PBE gives Ga$_2$CS [R3m, #160] (uniaxially strained by -2% along [0001]) a lowest Γ-point phonon frequency excluding acoustic modes (imaginary reported as negative) of 101.3 1/cm.